DFT results

| Formula | Symmetry | Case | Functional | Remark | Result |
|---|---|---|---|---|---|
| hexagonal ruthenium metal | P6$_3$/mmc | substitutional Rh on the Ru site at a prismatic ⟨a⟩ edge dislocation, Burgers vector b = 1/3⟨11-20⟩, dislocation line ∥ [0001], glide plane (1$\bar{1}$00), defect spacing along the line 8.5 Å | DFT-PBEsol | - | distance from Rh to its nearest atom (at the core) 2.59 Å; Löwdin charge of Rh (at the core) 0.13 e; distance of its best site from the core's centre 1.6 Å; excess Voronoi volume of its best site in the clean core 21.2 % |
| extra Rh atom in FSG dielectric (SiOF) (7% F) | - | in the +3 charge state, mean over the most stable site of each cell | DFT-r2SCAN | this method missed its lab check; the glass is a bond-switching model | distance from Rh to its nearest atom 2.02 Å |
| cubic aluminum | Fm$\bar{3}$m | Rh_Al at the 1/2⟨110⟩ edge dislocation, Burgers vector b = 1/2⟨110⟩, ξ = ⟨112⟩, glide on (111), linear defect density of 1 per 9.8 Å | DFT-PBEsol | - | distance from Rh to its nearest atom (at the core) 2.6 Å; Löwdin charge of Rh (at the core) 0.29 e; distance of its best site from the core's centre 3.6 Å; excess Voronoi volume of its best site in the clean core -2.0 % |
| added Rh atom in a-Si$_3$N$_4$ | - | in the -1 charge state, mean over the most stable site of each cell | DFT-r2SCAN | this method missed its lab check; a learned potential made the glass; the guest binds to a flaw of the glass in some cells | distance from Rh to its nearest atom 2.11 Å |
| cubic copper | Fm$\bar{3}$m | Rh_Cu at the 1/2⟨110⟩ edge dislocation, Burgers vector b = 1/2⟨110⟩, ξ = ⟨112⟩, glide on (111), linear defect density of 1 per 8.7 Å | DFT-PBEsol | - | distance from Rh to its nearest atom (in the bulk) 2.55 Å; Löwdin charge of Rh (in the bulk) -0.41 e |
| cubic silicon | Fd$\bar{3}$m | Rh dopant at an Si lattice site, 1/2⟨110⟩{001} Lomer edge dislocation,, Burgers vector 1/2⟨110⟩, line along ⟨110⟩, glide plane (001), core structure: 5/7 ring, one defect per 15.4 Å of line | DFT-r2SCAN | the crystal between the cell's cores is strongly sheared | distance from Rh to its nearest atom (in the bulk, charge +1) 2.33 Å; Löwdin charge of Rh (in the bulk, charge +1) 0.17 e |